Computed values

When cubic ScMgCuZn (F-43m) is calculated with r2SCAN, the formation energy is -0.27 eV per atom. When rhombohedral PdPtCu2 (R3m) is calculated with r2SCAN, the formation energy is -0.12 eV per atom. We ran r2SCAN on monoclinic K2PbSc2O6 (C2/m) and found that its formation energy is -2.48 eV per atom. When tetragonal SrAuZnSi2 (I-4m2) is calculated with r2SCAN, the formation energy is -0.47 eV per atom. We ran r2SCAN on CaLaMg4 (Imm2) and found that its formation energy is -0.04 eV per atom. We ran r2SCAN on Sc2NiGe (P21/m) and found that its formation energy is -0.74 eV per atom. We ran r2SCAN on orthorhombic ZrTi4N6 (Cmcm) and found that its formation energy is -1.83 eV per atom. When hexagonal Zr2Co3Sn (P63/mmc) is calculated with r2SCAN, the formation energy is -0.25 eV per atom. We ran r2SCAN on monoclinic Sr2InNbO6 (C2/m) and found that its formation energy is -2.90 eV per atom. When triclinic Rb2CoNp3O12 (P1) is calculated with r2SCAN+U, the formation energy is -2.44 eV per atom. When orthorhombic Sr4Zr3O10 (Pbca) is calculated with r2SCAN, the formation energy is -3.52 eV per atom. When Sr3LaIn2 (Pmc21) is calculated with r2SCAN, the formation energy is -0.42 eV per atom. As measured, MoOCl4 (phase not stated) has a formation enthalpy of -641.3 kJ/mol (298 K). When MoOCl4 (P-1) is calculated with r2SCAN+rVV10, the formation energy is -1.31 eV per atom. When monoclinic CuPtCl4 (C2/c) is calculated with r2SCAN+U+rVV10, the formation energy is -0.59 eV per atom. We ran r2SCAN on hexagonal YCu3Au2 (P6/mmm) and found that its formation energy is -0.38 eV per atom. We ran r2SCAN+rVV10 on C20H15N2OP (P-1) and found that its formation energy is -0.03 eV per atom. We ran r2SCAN+rVV10 on triclinic C15H9NO2 (P-1) and found that its formation energy is -0.05 eV per atom. When cubic perovskite cesium tribromogermanate is calculated with r2SCAN+rVV10, the formation energy is -1.23 eV per atom. We ran r2SCAN on rhombohedral SrHf4(AsO4)6 (R-3) and found that its formation energy is -2.36 eV per atom. We ran r2SCAN+rVV10 on trigonal KAcCu2Sb2 (P-3m1) and found that its formation energy is -0.66 eV per atom. We ran r2SCAN on monoclinic Pd3Ag2Au4 (C2/m) and found that its formation energy is -0.12 eV per atom. When BaZn2In9 (P6/mmm) is calculated with r2SCAN, the formation energy is -0.11 eV per atom. When triclinic HfTe4Br6 (P-1) is calculated with r2SCAN+rVV10, the formation energy is -0.80 eV per atom. We ran r2SCAN+rVV10 on monoclinic AgTcBr5 (C2/c) and found that its formation energy is -0.45 eV per atom.